We ran DFT (r2SCAN) on orthorhombic lithium thioindate and found that its binding energy per atom relative to free atoms is 3.61 eV per atom.

When K2EuGeSe5 (P21/c) is measured, the band gap is 1.84 eV (monoclinic). When monoclinic K₂EuGeSe₅ (P2₁/c, monoclinic) (based on the r²SCAN-rVV10 crystal structure) is calculated with r2SCAN0, the calculated energy band gap is 2.62 eV.